First-principles data

bare Ru(0001) as against amorphous SiO2 with 4.1 × 10¹⁴ OH/cm², initial uptake of (1-ethyl-1,4-cyclohexadiene)(ethylbenzene)ruthenium after the inhibitor trimethoxy(propyl)silane (100 Pa; a layer with a one-molecule gap in each cell wherever it stays), precursor gas at 10 Pa by transition-state theory on optB88-vdW//r²SCAN+rVV10 (no better than guessing on published processes) (remark: r2SCAN+rVV10 missed its lab check on sticking probabilities; first steps on ideal surfaces, not a film's selectivity; one patch of a glass that a learned potential made; the reference surface relaxed to a lower form; the slab has a lower form; this approach missed its lab check on selectivity; uptake on Ru(0001) may be too high; uptake on SiO2 is rough) → orders of magnitude by which uptake on Ru(0001) is faster than on SiO2 at 150 °C 0.9